{"compound": "intergranular Zn in bcc Mo (Σ19 (116)[1-10] symmetric tilt boundary)", "system": "1.63 solute atoms/nm²", "method": "r2SCAN meta-GGA", "remark": "this method missed its lab check", "E_seg at the most stable site (reference: most stable site in bulk Mo, negative = bound) [eV]": -1.02}
{"compound": "C diffusion along the coincidence interface of Mo(110) with TiN(001)", "system": "12:10 surface unit cells, twist angle 26.2°, in-plane strain in TiN of -1.9% and -4.1%", "method": "r2SCAN meta-GGA", "remark": "this method missed its lab check; an idealized interface", "E_segr vs the solute in its ground-state site in bulk Mo (<0 = bound) [eV]": -2.68}